{"compound": "a-InGaZnO₄ at a low density of 5.53 g/cm³", "system": "Ga atom (bonded to 4 O; 3.67 Å from the defect) at an O vacancy holding one H (charge +1; as H on metal; the missing O was bonded to 3 In and 1 Zn; nearest metals In at 1.8 Å, In at 2.5 Å, In at 2.8 Å, In at 2.9 Å and Zn at 3.0 Å)", "method": "HSE06 on r2SCAN geometries", "remark": "such values missed their lab check; a learned potential made the glass", "⁷¹Ga quadrupolar coupling constant C_Q [MHz]": -14.9}
{"compound": "amorphous SiO₂ surface bearing 4.1 OH groups per nm²", "system": "reaction [C2H3O2]* + Hf(OtBu)4 → OtBu* + [C2H3O2]Hf(OtBu)3 (Hf(OtBu)4 = tetrakis(tert-butoxo)hafnium) at a full inhibitor layer of acetic acid (bound by AcOH + OH* → C2H3O2* + H2O; 3.4 per nm²), less one molecule per cell,, supercell area 1.45 nm², p_gas = 10 Pa", "method": "transition-state theory on ωB97M-V//r2SCAN+rVV10", "remark": "not checked against measurements; one patch of a glass that a learned potential made; the slab has a lower form; with estimated vibrations", "log10 of the rate constant from the adsorbed state in s⁻¹ at 250 °C": 5.9}